formula; space group; case; method; result
AlNbO₄ (aluminum orthoniobate); P2/c; -; SOGGA; computed direct gap Eg,dir 3.428 eV
MnCoNi3; Cm; -; DFT (PBEsol); atomic volume 10.3 Å³/atom
BaCdSe2; P63/mmc; -; DFT (PBEsol); "elastic tensor component C13 36.01 GPa; elastic tensor component C33 86.95 GPa; elastic tensor component C44 19.14 GPa; Poisson's ratio from the Hill-averaged bulk and shear moduli 0.349; aggregate compressional wave velocity VP 3.497 km/s; shear sound speed (polycrystalline) 1.685 km/s"
Cs3Ga3Sb2AsH3; R3; -; PET-MAD-S 1.6 (machine-learned potential); bulk modulus B 29 GPa
AlCoRuHf; F4̄3m; -; OFR2; electronic density of states near the Fermi level (within about 0.2 eV) 0.077 states/eV per atom
V₂MgS₆; C2/m; +3% biaxial strain in (001), no Poisson relaxation; SOGGA11-X; computed direct gap Eg,dir 3.209 eV
Ga₂AgLiS₄; I4̄2m; (001) plane strained biaxially by +1.2%; r2SCAN meta-GGA; min. optical phonon freq. at Γ (imag. as negative) 60.98 cm-1
Sn₂MgTe₃; P3̄m1; -; MACE-MPA-0 (machine-learned potential); "VRH shear modulus G 21.23 GPa; E_Hill 54.15 GPa; elastic tensor component C11 64.23 GPa; elastic tensor component C12 23.30 GPa; elastic tensor component C13 30.63 GPa; elastic tensor component C33 64.85 GPa"